r2SCAN+rVV10 gives the (10-10) hexagonal Ta3AsTe3 surface (P63/m, no. 176) a surface energy γ of 0.91 J m-2.